{"compound": "Al0.75In0.25As/AlP0.125As0.875 heterojunction, coherently strained to (001)-oriented Al0.875Ga0.125As", "method": "HSE06 + spin-orbit coupling", "conduction band offset Ec(AlAs0.875P0.125) − Ec(In0.25Al0.75As) [eV]": -0.144, "valence band offset Ev(In0.25Al0.75As) − Ev(AlAs0.875P0.125) [eV]": 0.286, "calculated energy gap of Al0.75In0.25As [eV]": 1.811, "calculated energy gap of AlP0.125As0.875 [eV]": 1.953}
{"compound": "GaSb/Ga0.5625In0.4375Sb heterojunction, coherently strained to (001)-oriented GaSb", "method": "HSE06 + spin-orbit coupling", "conduction band offset Ec(In0.4375Ga0.5625Sb) − Ec(GaSb) [eV]": -0.123, "valence band offset Ev(GaSb) − Ev(In0.4375Ga0.5625Sb) [eV]": -0.140, "calculated energy gap of GaSb [eV]": 0.589, "calculated energy gap of Ga0.5625In0.4375Sb [eV]": 0.326}